formula; space group; system; theory; remark; result
Y2Sc2InN5; R3m, no. 160; -1.5% biaxial strain parallel to (11-20); AM05; -; volume 13 Å³ per atom
CuSnO2; P4mm, no. 99; -; vdW-DF-cx; doubtful: it relaxed to a cell whose proportions differ from the given one's by over 8%; volume 14 Å³ per atom
ordered MoSSe0.5Te0.5; P3m1, no. 156; (0001) in-plane biaxial strain of +2.4%, no out-of-plane cell relaxation; PBE+D3(BJ); -; calculated VBM–CBM gap 0.0 eV
Cd2PI; R3m, no. 160; -1% biaxial strain parallel to (0001); PBE+D3; -; "strain energy 2.062 meV per atom; mean in-plane stress (negative in compression) -0.991 GPa"